PBEsol ΔSCF on r2SCAN+rVV10 geometries run on bare InP(110), surface In atom (bonded to 3 P, and to N of the adsorbate; 0.5 Å below the adsorbate-free surface's top heavy atom) beside intact adsorbed NH3, coverage 0.68 per nm² (remark: its lab check passed, but had no case like this; its calibration, in a metal, may not carry over) finished: binding energy E_b of the indium 3d5/2 level with respect to the vacuum level of the surface without adsorbates (calibrated to one measured line) = 449.16 eV
HSE06 ΔSCF on r2SCAN+rVV10 geometries run on fluorinated bixbyite In2O3(111) with a bridging fluorine density of 3.4 × 10¹⁴ cm⁻², surface In atom (bonded to 5 O, and to O of the adsorbate; 1.5 Å below the adsorbate-free surface's top heavy atom; one of 2 alike) beside reacted HCOOH (split into CHO2 (on In) and H (on O)), θ = 0.56 nm⁻² (remark: its lab check passed, but had no case like this; its calibration, in a metal, may not carry over; other products may be lower) finished: binding energy E_b of the indium 3d5/2 level with respect to the vacuum level of the surface without adsorbates (calibrated to one measured line) = 450.20 eV
PBEsol ΔSCF on r2SCAN+rVV10 geometries run on hydroxylated α-Al2O3(0001), with 15.3 bridging OH per nm², In atom (bonded to 6 O, and to O of the surface) of intact adsorbed In(acac)3, coverage 0.73 per nm² (remark: its lab check passed, but had no case like this; its calibration, in a metal, may not carry over) finished: binding energy E_b of the indium 3d5/2 level with respect to the vacuum level of the surface without adsorbates (calibrated to one measured line) = 449.34 eV